Calculated properties

crystal	theory	remark	result
cubic FeCo(110)/α-NdB3O6(10-1)	r²SCAN+rVV10 with HSE06 band edges	this method failed a lab check: a barrier's change between two metals on one substrate; 4f levels left out	Schottky barrier to the conduction band 3.66 eV; Schottky barrier to the valence band 3.79 eV
hexagonal TiB2(10-12)/rock-salt MgO(100)	r²SCAN+rVV10	this method failed a lab check: work of separation	W_sep 1.98 J/m²
F-43m CdSe(110) on Fd-3m ZnGa2O4(110)	r²SCAN+rVV10 with HSE06 band edges	-	valence band offset Ev(film) − Ev(substrate) 2.22 eV; conduction band offset Ec(film) − Ec(substrate) -0.814 eV
hexagonal GaN(11-20)/monoclinic HfS3(001)	r²SCAN+rVV10 with HSE06 band edges	-	valence band offset Ev(film) − Ev(substrate) 0.605 eV; conduction band offset Ec(film) − Ec(substrate) 1.87 eV